{"formula": "solid Ru(C13H19)2 (C13H19 has SMILES C=C(C)[CH-]C1=CCC2CC1C2(C)C)", "case": "molecular crystal, space group P21, 2 formula units per primitive cell, hypothetical packing copied from the Fe analogue", "xc": "r2SCAN+rVV10//rev-vdW-DF2", "remark": "the same calculation in rev-vdW-DF2 missed its lab check on differences between like compounds", "magnitude of the static lattice energy (vibrations neglected) [kJ/mol]": 140.3, "subl. enthalpy (298 K, ΔE_static − 2RT approximation) [kJ/mol]": 135.3}
{"formula": "solid C8H28N8Si (SMILES CN(C)N[Si](NN(C)C)(NN(C)C)NN(C)C)", "case": "molecular crystal, space group P2/c, Z = 4 in the primitive cell", "xc": "PBE0-D4//rev-vdW-DF2", "remark": "the same calculation in rev-vdW-DF2 missed its lab check on differences between like compounds", "magnitude of the static lattice energy (vibrations neglected) [kJ/mol]": 106.4, "subl. enthalpy (298 K, ΔE_static − 2RT approximation) [kJ/mol]": 101.4, "DFT-D4 dispersion term in the electronic sublimation energy [kJ/mol]": 105.5}
{"formula": "sublimation 1/2 Zn2(C6H19N4Si)2(Et)2(s) → ZnC8H24N4Si(g) (C6H19N4Si has SMILES CN(C)[Si]([NH-])(N(C)C)N(C)C)", "case": "molecular crystal, space group P21/c, Z = 2 in the primitive cell", "xc": "r2SCAN+rVV10//rev-vdW-DF2", "remark": "the same calculation in rev-vdW-DF2 missed its lab check on differences between like compounds", "magnitude of the static lattice energy (vibrations neglected) [kJ/mol]": 160.7, "subl. enthalpy (298 K, ΔE_static − 2RT approximation) [kJ/mol]": 155.8}
{"formula": "solid Li2(diglyme)(hfac)2(H2O)", "case": "molecular crystal, space group P-1, 2 formula units per primitive cell, an ordered model of a disordered crystal", "xc": "PBE0-D4//rev-vdW-DF2", "remark": "the same calculation in rev-vdW-DF2 missed its lab check on differences between like compounds", "magnitude of the static lattice energy (vibrations neglected) [kJ/mol]": 150.6, "subl. enthalpy (298 K, ΔE_static − 2RT approximation) [kJ/mol]": 145.6, "DFT-D4 dispersion term in the electronic sublimation energy [kJ/mol]": 119.2}
{"formula": "sublimation Cu2(C8H17N2O)2(s) → Cu2(C8H17N2O)2(g) (C8H17N2O has SMILES COC(=NC(C)C)[N-]C(C)C)", "case": "molecular crystal, space group P-1, Z = 4 in the primitive cell", "xc": "r2SCAN+rVV10//rev-vdW-DF2", "remark": "the same calculation in rev-vdW-DF2 missed its lab check on differences between like compounds", "magnitude of the static lattice energy (vibrations neglected) [kJ/mol]": 152.0, "subl. enthalpy (298 K, ΔE_static − 2RT approximation) [kJ/mol]": 147.1}
{"formula": "solid Zr(C5H5)2Cl2", "case": "molecular crystal, space group P-1, 4 formula units per primitive cell", "xc": "PBE0-D4//rev-vdW-DF2", "remark": "the same calculation in rev-vdW-DF2 missed its lab check on differences between like compounds", "magnitude of the static lattice energy (vibrations neglected) [kJ/mol]": 101.3, "ΔH_subl at T = 298 K [kJ/mol]": 96.0, "DFT-D4 dispersion term in the electronic sublimation energy [kJ/mol]": 87.9}
{"formula": "sublimation 1/2 Rh2(cod)2Cl2(s) → RhC8ClH12(g)", "case": "molecular crystal, space group P21/c, Z = 4 in the primitive cell", "xc": "r2SCAN-D4//rev-vdW-DF2", "remark": "the same calculation in rev-vdW-DF2 missed its lab check on differences between like compounds", "magnitude of the static lattice energy (vibrations neglected) [kJ/mol]": 183.5, "subl. enthalpy (298 K, ΔE_static − 2RT approximation) [kJ/mol]": 178.6}
{"formula": "the sublimation 1/2 Al2(C4H10NO)2(Me)4(s) → AlC6H16NO(g) (C4H10NO has SMILES CNCCC[O-])", "case": "molecular crystal, space group P21/c, 2 formula units per primitive cell", "xc": "rev-vdW-DF2", "remark": "this method missed its lab check on differences between like compounds; this functional's sublimation energies depend on the pseudopotentials", "magnitude of the static lattice energy (vibrations neglected) [kJ/mol]": 124.8, "ΔH_subl at T = 298 K [kJ/mol]": 118.3}
{"formula": "solid Nb(C8H9S)5 (C8H9S has SMILES Cc1cccc(C)c1[S-])", "case": "molecular crystal, space group P-1, Z = 2 in the primitive cell", "xc": "PBE0-D4//rev-vdW-DF2", "remark": "the same calculation in rev-vdW-DF2 missed its lab check on differences between like compounds", "magnitude of the static lattice energy (vibrations neglected) [kJ/mol]": 203.1, "subl. enthalpy (298 K, ΔE_static − 2RT approximation) [kJ/mol]": 198.1, "DFT-D4 dispersion term in the electronic sublimation energy [kJ/mol]": 248.0}
{"formula": "solid Ga(MeCN)Cl3", "case": "molecular crystal, space group P21/c", "xc": "PBE0-D4//rev-vdW-DF2", "remark": "the same calculation in rev-vdW-DF2 missed its lab check on differences between like compounds", "magnitude of the static lattice energy (vibrations neglected) [kJ/mol]": 119.6, "ΔH_subl at T = 298 K [kJ/mol]": 114.9, "DFT-D4 dispersion term in the electronic sublimation energy [kJ/mol]": 72.1}
{"formula": "sublimation Ga2(C7H10NO)2(Me)4(s) → Ga2(C7H10NO)2(Me)4(g) (C7H10NO has SMILES [O-]N=C1CC2CCC1C2)", "case": "molecular crystal, space group C2/c, Z = 2 in the primitive cell", "xc": "r2SCAN+rVV10//rev-vdW-DF2", "remark": "the same calculation in rev-vdW-DF2 missed its lab check on differences between like compounds", "magnitude of the static lattice energy (vibrations neglected) [kJ/mol]": 156.3, "subl. enthalpy (298 K, ΔE_static − 2RT approximation) [kJ/mol]": 151.3}
{"formula": "sublimation Al2(tBu)2(NEtMe)2Cl2(s) → Al2(tBu)2(NEtMe)2Cl2(g)", "case": "molecular crystal, space group P-421c, Z = 4 in the primitive cell", "xc": "rev-vdW-DF2", "remark": "this method missed its lab check on differences between like compounds; this functional's sublimation energies depend on the pseudopotentials", "magnitude of the static lattice energy (vibrations neglected) [kJ/mol]": 126.5, "subl. enthalpy (298 K, ΔE_static − 2RT approximation) [kJ/mol]": 121.6, "intermolecular cohesive energy (molecules fixed in their crystal conformation) [kJ/mol]": 128.7, "conformational energy change from the in-crystal to the relaxed gas-phase geometry [kJ/mol]": -2.2}
{"formula": "sublimation of Ta2I10", "case": "hypothetical molecular solid isotypic with the niobium analogue, P-1, Z(primitive) = 1", "xc": "r2SCAN+rVV10//rev-vdW-DF2", "remark": "the same calculation in rev-vdW-DF2 missed its lab check on differences between like compounds", "magnitude of the static lattice energy (vibrations neglected) [kJ/mol]": 189.2, "ΔH_subl at T = 298 K [kJ/mol]": 184.2}
{"formula": "the sublimation HfI4(s) → HfI4(g)", "case": "chain structure, space group C2/c, 4 formula units per primitive cell", "xc": "PBE0-D4//rev-vdW-DF2", "remark": "the same calculation in rev-vdW-DF2 missed its lab check on differences between like compounds", "magnitude of the static lattice energy (vibrations neglected) [kJ/mol]": 128.5, "ΔH_subl at T = 298 K [kJ/mol]": 123.7, "DFT-D4 dispersion term in the electronic sublimation energy [kJ/mol]": 113.2}
{"formula": "sublimation 1/2 Ga2(C7H10F6NO2)2(Me)4(s) → GaC9F6H16NO2(g) (C7H10F6NO2 has SMILES COCCNCC([O-])(C(F)(F)F)C(F)(F)F)", "case": "hypothetical molecular crystal isostructural with its indium counterpart, space group P21/c, 2 formula units per primitive cell", "xc": "rev-vdW-DF2", "remark": "this method missed its lab check on differences between like compounds; the molecule's bonds changed as the crystal relaxed, so its structure may be wrong; the molecule's bonding changes as it leaves the crystal; this functional's sublimation energies depend on the pseudopotentials", "magnitude of the static lattice energy (vibrations neglected) [kJ/mol]": 111.3, "subl. enthalpy (298 K, ΔE_static − 2RT approximation) [kJ/mol]": 106.3}
{"formula": "solid In(CH2tBu)(acac)(Me) (CH2tBu has SMILES CC(C)(C)[CH2-])", "case": "molecular crystal, space group P21/c, Z = 4 in the primitive cell", "xc": "r2SCAN-D4//rev-vdW-DF2", "remark": "the same calculation in rev-vdW-DF2 missed its lab check on differences between like compounds", "magnitude of the static lattice energy (vibrations neglected) [kJ/mol]": 104.7, "ΔH_subl at T = 298 K [kJ/mol]": 99.2, "DFT-D4 dispersion term in the electronic sublimation energy [kJ/mol]": 59.1}